First-principles data

## Sn₂In₃ (C2/m), (1 1 0) slab, 4.6 Å film
DFT (PBE) results
remark: doubtful
near-Fermi-level density of states (DOS, window half-width ≈ 0.2 eV): 0.487 states/eV per atom

## CrTi₂N₃ (Immm), (0 1 0) slab, 8.3 Å film
r2SCAN meta-GGA results
near-Fermi-level density of states (DOS, window half-width ≈ 0.2 eV): 0.267 states/eV per atom
electron spin polarization in an energy window around EF: -44.85 %
maximum site-projected spin moment: 2.787 μ_B

## ordered W₀.₈Mo₀.₂ (R3̄m), (0001) slab, 4.6 Å film
DFT (PBEsol) results
remark: doubtful
near-Fermi-level density of states (DOS, window half-width ≈ 0.2 eV): 0.703 states/eV per atom

## Li2Ga (Cmcm), (010) surface, 14.0 Å film
DFT-LDA results
near-Fermi-level density of states (DOS, window half-width ≈ 0.2 eV): 0.384 states/eV per atom

## NiCoSi₂ (P2₁)
r2SCAN meta-GGA results
near-Fermi-level density of states (DOS, window half-width ≈ 0.2 eV): 0.385 states/eV per atom

## SrMg (Pm-3m), (110) surface, 8.9 Å film
DFT-LDA results
near-Fermi-level density of states (DOS, window half-width ≈ 0.2 eV): 1.199 states/eV per atom

## zirconium (Zr), (112̄0)-oriented film, about 8 Å thick
WC results
near-Fermi-level density of states (DOS, window half-width ≈ 0.2 eV): 1.190 states/eV per atom

## Cr₃Se₄ (C2/m), (0 0 1) slab, 11.2 Å film
DFT (PBEsol) results
near-Fermi-level density of states (DOS, window half-width ≈ 0.2 eV): 0.432 states/eV per atom
electron spin polarization in an energy window around EF: 44.89 %
maximum site-projected spin moment: 3.161 μ_B

## HfSeTe (P3m1), sheet, 1 layer
rev-vdW-DF2 results
near-Fermi-level density of states (DOS, window half-width ≈ 0.2 eV): 0.151 states/eV per atom

## AlNi₂As (Pmc2₁), (0 1 0) slab, 11.1 Å film
DFT (PBE) results
near-Fermi-level density of states (DOS, window half-width ≈ 0.2 eV): 0.517 states/eV per atom

## IrWO₄ (Cmmm)
DFT-LDA results
near-Fermi-level density of states (DOS, window half-width ≈ 0.2 eV): 0.274 states/eV per atom

## TaW (Cmmm), (010) surface, 13.9 Å film
DFT (PBEsol) results
near-Fermi-level density of states (DOS, window half-width ≈ 0.2 eV): 0.859 states/eV per atom

## Pt3Ge2 (Cmcm)
DFT (PBE) results
near-Fermi-level density of states (DOS, window half-width ≈ 0.2 eV): 0.422 states/eV per atom

## Zn₃Nb, (111)-oriented film, about 9 Å thick
DFT (PBEsol) results
near-Fermi-level density of states (DOS, window half-width ≈ 0.2 eV): 0.695 states/eV per atom

## Heusler VMn2Al (Fm-3m), (110) surface, 4.1 Å film
DFT (PBE) results
remark: doubtful
near-Fermi-level density of states (DOS, window half-width ≈ 0.2 eV): 0.845 states/eV per atom
electron spin polarization in an energy window around EF: -44.10 %
maximum site-projected spin moment: 2.207 μ_B

## scandium monosulfide (ScS), (110)-oriented film, about 9 Å thick, with La for the outermost Sc
DFT (PBEsol) results
near-Fermi-level density of states (DOS, window half-width ≈ 0.2 eV): 0.733 states/eV per atom

## PbSc₃ (I4/mmm), (1 0 0) slab, 6.5 Å film
rVV10 results
near-Fermi-level density of states (DOS, window half-width ≈ 0.2 eV): 1.794 states/eV per atom

## CoReP (Pnma), (0 1 0) slab, 3.8 Å film
DFT (PBEsol) results
near-Fermi-level density of states (DOS, window half-width ≈ 0.2 eV): 1.233 states/eV per atom

## Al₄WTi (Amm2), (0 1 0) slab, 9.6 Å film
DFT (PBE) results
near-Fermi-level density of states (DOS, window half-width ≈ 0.2 eV): 0.665 states/eV per atom

## NiPdGeSi (Pmn2₁), (1 0 0) slab, 10.0 Å film
DFT (PBEsol) results
near-Fermi-level density of states (DOS, window half-width ≈ 0.2 eV): 0.399 states/eV per atom

## rutile vanadium dioxide (P4₂/mnm), (1 0 0) slab, 13.7 Å film
r2SCAN meta-GGA results
near-Fermi-level density of states (DOS, window half-width ≈ 0.2 eV): 0.364 states/eV per atom
electron spin polarization in an energy window around EF: 100 %
maximum site-projected spin moment: 1.059 μ_B

## ordered PtGe₀.₅Si₀.₅, (100)-oriented film, about 8 Å thick ({110} on the underlying tetragonal axes), with Sn for the outermost Ge
RPBE results
near-Fermi-level density of states (DOS, window half-width ≈ 0.2 eV): 0.360 states/eV per atom

## Sn₄CuAu₃ (C2/m), (1 0 0) slab, 5.4 Å film
PBEsol+D3(BJ) results
near-Fermi-level density of states (DOS, window half-width ≈ 0.2 eV): 0.452 states/eV per atom

## ReMo₂ (Fmmm), (1 0 0) slab, 7.8 Å film
DFT-LDA results
near-Fermi-level density of states (DOS, window half-width ≈ 0.2 eV): 1.163 states/eV per atom

## PdNiZn2 (Pmmm), (110) surface, 8.6 Å film
DFT (PBE) results
near-Fermi-level density of states (DOS, window half-width ≈ 0.2 eV): 0.382 states/eV per atom

## CuAl (R3̄m), (112̄0) slab, 8.3 Å film
DFT (PBE) results
remark: doubtful
near-Fermi-level density of states (DOS, window half-width ≈ 0.2 eV): 0.484 states/eV per atom

## HfNiGeSi (Pmn21), (100) surface, 7.8 Å film
DFT-LDA results
near-Fermi-level density of states (DOS, window half-width ≈ 0.2 eV): 0.450 states/eV per atom

## PdNi₃, (111)-oriented film, about 8 Å thick, with Au for the outermost Ni
r2SCAN meta-GGA results
near-Fermi-level density of states (DOS, window half-width ≈ 0.2 eV): 0.816 states/eV per atom
electron spin polarization in an energy window around EF: -60.28 %
maximum site-projected spin moment: 0.853 μ_B

## Ir2P, (111) film, about 10 Å thick, with Ni for the outermost Ir
DFT (PBE) results
near-Fermi-level density of states (DOS, window half-width ≈ 0.2 eV): 0.411 states/eV per atom

## Cu₂SrSb₂ (P4/nmm), (1 0 0) slab, 6.8 Å film
DFT (PBEsol) results
near-Fermi-level density of states (DOS, window half-width ≈ 0.2 eV): 0.383 states/eV per atom

## monoclinic tungsten diphosphide
DFT-LDA results
near-Fermi-level density of states (DOS, window half-width ≈ 0.2 eV): 0.289 states/eV per atom

## titanium monoselenide (TiSe), (100)-oriented film, about 10 Å thick, with B for the outermost Se
vdW-DF2 results
near-Fermi-level density of states (DOS, window half-width ≈ 0.2 eV): 0.727 states/eV per atom
electron spin polarization in an energy window around EF: -17.69 %
maximum site-projected spin moment: 0.477 μ_B